Computed values

Rb3Ca2NpS6 (C2/m, #12)
functional: r2SCAN+rVV10
sizes of spin moments (with spin-orbit coupling, Np): 2.19 μB
net spin moment (with spin-orbit coupling): 1.89 μB per formula unit

Pb2MnPuO6 (C2/m)
functional: r2SCAN+U
sizes of spin moments (with spin-orbit coupling, Mn): 3.35 μB
sizes of spin moments (with spin-orbit coupling, Pu): 2.48 μB